{"compound": "ordered BaMg0.5Cd0.5ZnAu2", "space_group": "No. 21", "method": "r2SCAN", "longitudinal speed of sound in a polycrystal [km/s]": 2.929, "transverse speed of sound in a polycrystal [km/s]": 1.330, "elastic Debye temperature [K]": 154.5}
{"compound": "Sn2Zn4AuCuCa2", "space_group": "No. 38", "method": "r2SCAN", "longitudinal speed of sound in a polycrystal [km/s]": 3.781, "transverse speed of sound in a polycrystal [km/s]": 1.794, "elastic Debye temperature [K]": 218.9}
{"compound": "RhRuMnHf", "space_group": "No. 216", "method": "PET-OMat-S (machine-learned potential)", "longitudinal speed of sound in a polycrystal [km/s]": 4.834, "transverse speed of sound in a polycrystal [km/s]": 2.544, "elastic Debye temperature [K]": 339.7}
{"compound": "ScLu2Li3Te6", "space_group": "No. 162", "method": "PBEsol", "longitudinal speed of sound in a polycrystal [km/s]": 3.372, "transverse speed of sound in a polycrystal [km/s]": 2.038, "elastic Debye temperature [K]": 227.0}